Calculated properties

crystal  case  functional  remark  result
clean NiAl(110) surface after uptake of 17.3 N atoms/nm²  cell area 0.92 nm²  r²SCAN+rVV10  a rebuilt layer, which a real surface needn't reach  mean Bader charge before the modification, lifted surface Ni bonded to 2 N of the added atoms -1.81 e; final mean Bader charge on lifted surface Ni with 2 bonds to added N 0.42 e; average length on the unmodified surface of the back bonds to Al that stay intact, for surface Ni later lifted and bonded to 2 added N 2.481 angstrom; ⟨d(Ni–Al)⟩ after modification (unbroken back bonds, lifted surface Ni bound to 2 added N) 2.997 angstrom
initially bare wurtzite-structure ZnO(10-10) in which each of 4.5 O per nm² has been replaced by 2 Cl  cell area 1.34 nm²  r²SCAN+rVV10  a rebuilt layer, which a real surface needn't reach  mean QTAIM (Bader) atomic charge in the starting surface, surface Zn subsequently bonded to 1 added Cl 1.27 e; mean net atomic charge (Bader) after modification, surface Zn with 1 added Cl neighbors 1.27 e; mean interatomic distance, prior to modification, along the Zn–O back bonds that stay intact, for surface Zn binding 1 added Cl 1.940 angstrom; mean Zn–O back-bond length after modification, intact back bonds of surface Zn bonded to 1 added Cl 1.950 angstrom
initially unpassivated molybdenum (100) surface with sulfur adsorbed to an areal density of 7.6 atoms/nm²  cell area 0.79 nm²  r²SCAN+rVV10  r2SCAN+rVV10's magnetism here may be an artefact  mean QTAIM (Bader) atomic charge in the starting surface, surface Mo subsequently bonded to 1 added S 0.05 e; mean net atomic charge (Bader) after modification, surface Mo with 1 added S neighbors 0.11 e; mean d(Mo–Mo) of intact back bonds, pre-modification, surface Mo receiving 1 added S 2.695 angstrom; mean bond distance from surface Mo carrying 1 added S to its back-bonded Mo neighbours, intact bonds, after modification 2.724 angstrom
initially bare bixbyite Y2O3(111), after adsorbing 1.5 HF per nm²  1.94 nm² cell  r²SCAN+rVV10  -  mean QTAIM (Bader) atomic charge in the starting surface, surface Y subsequently bonded to 1 added F 2.19 e; mean net atomic charge (Bader) after modification, surface Y with 1 added F neighbors 2.25 e; mean interatomic distance, prior to modification, along the Y–O back bonds that stay intact, for surface Y binding 1 added F 2.235 angstrom; mean Y–O back-bond length after modification, intact back bonds of surface Y bonded to 1 added F 2.288 angstrom